First-principles data

junction between Zn0.25Cd0.75S0.875Se0.125 and Hg0.4375Mg0.5625S0.8125Se0.1875 on a (001) Hg0.3125Cd0.6875S substrate / HSE06+SOC / conduction band offset (Hg0.4375Mg0.5625S0.8125Se0.1875 relative to Zn0.25Cd0.75S0.875Se0.125): -0.118 eV / valence band offset (Zn0.25Cd0.75S0.875Se0.125 relative to Hg0.4375Mg0.5625S0.8125Se0.1875): 0.098 eV / calculated Eg(Zn0.25Cd0.75S0.875Se0.125): 2.071 eV / calculated Eg(Hg0.4375Mg0.5625S0.8125Se0.1875): 2.051 eV
junction between indium phosphide and In0.75Al0.25P on a (001) GaAs0.5625Sb0.4375 substrate / HSE06+SOC / conduction band offset (In0.75Al0.25P relative to InP): 0.335 eV / valence band offset (InP relative to In0.75Al0.25P): 0.100 eV / calculated Eg(InP): 1.394 eV / calculated Eg(In0.75Al0.25P): 1.829 eV
junction between In0.3125Al0.5Ga0.1875As and AlAs0.6875Sb0.3125 on a (001) GaP0.4375Sb0.5625 substrate / HSE06+SOC / conduction band offset (AlAs0.6875Sb0.3125 relative to In0.3125Al0.5Ga0.1875As): 0.193 eV / valence band offset (In0.3125Al0.5Ga0.1875As relative to AlAs0.6875Sb0.3125): -0.139 eV / calculated Eg(In0.3125Al0.5Ga0.1875As): 1.545 eV / calculated Eg(AlAs0.6875Sb0.3125): 1.599 eV
junction between In0.9375Ga0.0625P and AlAs0.9375P0.0625 on a (001) GaAs0.6875Sb0.3125 substrate / HSE06+SOC / conduction band offset (AlAs0.9375P0.0625 relative to In0.9375Ga0.0625P): 0.281 eV / valence band offset (In0.9375Ga0.0625P relative to AlAs0.9375P0.0625): 0.050 eV / calculated Eg(In0.9375Ga0.0625P): 1.429 eV / calculated Eg(AlAs0.9375P0.0625): 1.759 eV